Computed values

BiCuSr (P63/mmc) was studied in r²SCAN+rVV10, where its total magnetic moment per atom equals 0.00 μB per atom.
Within r2SCAN, Ga2Cu3Sc (P63/mmc) is found to have a total magnetic moment per atom of 0.00 μB per atom.
Within r2SCAN, AgOsGd2 (P4/mmm) is found to have a total magnetic moment per atom of 3.61 μB per atom.
Within r2SCAN, Ti4ON (P2/m) is found to have a total magnetic moment per atom of 0.00 μB per atom.